Task: estimate the transition-state theory on rev-vdW-DF2//r²SCAN+rVV10 result for the reaction [C5H14NSi]* + HfCp2Me2 → Me* + [C5H14NSi]Hf(C5H5)2Me* (HfCp2Me2 = bis(cyclopentadienyl)dimethylhafnium) at a full inhibitor layer of (dimethylamino)trimethylsilane (bound by SiMe3(NMe2) → SiC5H14N* + ½ H2; 1.9 per nm²), less one molecule per cell, on bare ruthenium(0001) (at a gas pressure of 10 Pa, in a 1.57 nm² simulation cell) (remark: not checked against measurements; from a constrained structure, not a true saddle; with estimated vibrations).
Answer: log10[k(250 °C)/s⁻¹] for the adsorbed precursor state reacting -11.0

Q: What does transition-state theory on HSE06-D3(BJ)//r²SCAN+rVV10 give for the reaction Ge-H* + Si3H8 → Ge-SiH2(SiH3)* + SiH4 on 2×1 reconstruction of the Si0.5Ge0.5 (100) surface terminated with one hydrogen per dimerized atom (at a gas pressure of 10 Pa, in a 1.22 nm² simulation cell) (remark: r2SCAN+rVV10 missed its lab check on sticking probabilities; one random arrangement of the alloy; with estimated vibrations)?
A: The log10[k(250 °C)/s⁻¹] for the adsorbed precursor state reacting is -6.6.